Q: What does r2SCAN + T-matrix and Boltzmann transport give for Mo<sub>Si</sub> in 4H-silicon carbide (4H structure, k site of the Si sublattice, defect charge +2, 1e20 defects per cm³, phonon-carrier scattering excluded, isotropic average) (remark: this method missed its lab check on dopants that give free carriers; the defect's scattering is probably a little low)?
A: The reduction of the lattice thermal conductivity at 300 K is 61 % and the added thermal resistivity at 300 K is 3.7 m K/kW.

Q: What does HSE06 (partly with r2SCAN force constants) + T-matrix and Boltzmann transport give for Bi<sub>C</sub> in C (carbon) in Fd-3m (1×10²⁰ cm⁻³ of defects in the +1 charge state, neglecting phonon-carrier scattering) (remark: the same calculation in r2SCAN missed its lab check on dopants that give free carriers; from a small supercell, whose images affect the defect strongly)?
A: The reduction of the lattice thermal conductivity at 300 K is 83 % and the added thermal resistivity at 300 K is 1.9 m K/kW.